a free-standing (100) film of 6 cation layers cut from body-centred tetragonal (P42/mnm) ZnO (indexed on a 5.5 × 5.5 × 3.3 Å cell, 2×1 cell, with 2 H2O taken up on each face per 36 Å² cell) was studied in one-shot HSE06 on r2SCAN+rVV10 orbitals and geometries (remark: this method missed its lab check; sensitive to the arrangement of H; the k-mesh can miss a band edge), where its ionization energy from the bulk VBM averaged over both surfaces equals 6.74 eV. Within one-shot HSE06 on r2SCAN+rVV10 orbitals and geometries, a free-standing (110) film of 6 cation layers cut from rutile (P42/mnm) TiO2 (2×1 cell, bare, doped with 2 Nd for Ti and 1 O vacancy per 38 Å² cell, dopants in the middle layers) (remark: not checked against measurements; the k-mesh can miss a band edge; 4f levels left out) is found to have an ionization energy (IE) on the side with the higher vacuum energy of 8.57 eV and an ionisation potential referenced to the lower of the two faces' vacuum levels of 8.12 eV. a freestanding (110)-oriented monoclinic Hf0.5Zr0.5O2 (P21/c) thin film with a thickness of 8 cation layers (cations ordered in alternating Hf and Zr planes, 3 HF per surface, in-plane cell area 38 Å²) was studied in one-shot HSE06 on r2SCAN+rVV10 orbitals and geometries (remark: not checked against measurements; sensitive to the arrangement of H; the k-mesh can miss a band edge), where its ionization energy (IE) on the side with the higher vacuum energy equals 8.83 eV, its ionisation potential referenced to the lower of the two faces' vacuum levels equals 8.71 eV, its electron affinity (E_vac − EC), higher-E_vac face equals 3.14 eV, its electron affinity of the surface with the lower vacuum level equals 3.02 eV and its calculated bandgap (counting any surface states) equals 5.7 eV. a free-standing (0001) film of 4 cation layers cut from hexagonal (P-3m1) La2O3 (1 × (3 oxygen replaced by 2 nitrogen) on each side per 53 Å² cell, 2×2 in-plane supercell, Miller indices from a 3.9×3.9×6.1 Å cell) was studied in HSE06 on r2SCAN+rVV10 geometries (remark: this method missed its lab check; the k-mesh can miss a band edge), where its ionization energy from the bulk VBM averaged over both surfaces equals 5.94 eV. Within r2SCAN+rVV10, a substrate-free ultrathin film of anatase-type TiO2 (parent space group I41/amd, (101) orientation, 6 cation layers) (2×1 supercell, non-passivated, 1 Be_Ti and 1 V_O in each 39 Å² cell, dopants placed in the interior (middle) layers) (remark: not checked against measurements; the k-mesh can miss a band edge) is found to have an ionization energy (IE) on the side with the higher vacuum energy of 7.81 eV, an ionisation potential referenced to the lower of the two faces' vacuum levels of 7.63 eV, an electron affinity (E_vac − EC), higher-E_vac face of 5.08 eV, an electron affinity of the surface with the lower vacuum level of 4.90 eV and a calculated bandgap (counting any surface states) of 2.7 eV. Within r2SCAN+rVV10, a freestanding (-111)-oriented monoclinic ZrO2 (P21/c) thin film with a thickness of 6 cation layers (Nd-doped at the slab center, 2 Nd on Zr sites and 1 oxygen vacancy per 44 Å², unpassivated) (remark: not checked against measurements; the k-mesh can miss a band edge; 4f levels left out) is found to have an ionization energy (IE) on the side with the higher vacuum energy of 6.82 eV, an ionisation potential referenced to the lower of the two faces' vacuum levels of 6.54 eV, an electron affinity (E_vac − EC), higher-E_vac face of 3.22 eV, an electron affinity of the surface with the lower vacuum level of 2.93 eV and a calculated bandgap (counting any surface states) of 3.6 eV. a free-standing (101) film of 8 cation layers cut from polar orthorhombic (Pca21) ZrO2 (polar axis c, with 1 × (O added as a peroxide) on each face per 37 Å² cell) was studied in r2SCAN+rVV10 (remark: the same calculation in HSE06 missed its lab check; it may have no barrier to the lower form; only metastable; the k-mesh can miss a band edge), where its bulk-referenced ionization potential of the positively polarized surface equals 5.84 eV and its ionization energy (IE) from the bulk VBM at the face with negative polarization charge equals 8.71 eV. a free-standing (101) film of 6 cation layers cut from anatase (I41/amd) TiO2 (2×1 cell, bare, doped with 2 In for Ti and 1 O vacancy per 39 Å² cell, dopants in the middle layers) was studied in r2SCAN+rVV10 (remark: not checked against measurements; the k-mesh can miss a band edge), where its IP (average of both sides) equals 7.71 eV, its mean electron affinity of the two faces equals 4.87 eV and its calculated bandgap (counting any surface states) equals 2.8 eV.